Computed values

1. Mg at the coincidence heterointerface of Ir(111) on Si-terminated 3C-SiC(111), minimum-energy site, areal solute density 1/0.77 nm⁻², commensurate 4:3 surface cells, θ = 30°, ε(SiC) = 1.9%, 1.9%: DFT-r2SCAN (remark: an idealized interface, with no sites tried inside the SiC) distance between the magnesium solute and its closest carbon neighbor 2.58 angstrom, distance between the magnesium solute and its closest iridium neighbor 2.67 angstrom, distance between the magnesium solute and its closest silicon neighbor 2.82 angstrom, Bader charge of the magnesium solute 1.65 e, Voronoi atomic volume of segregated Mg 15.0 Å^3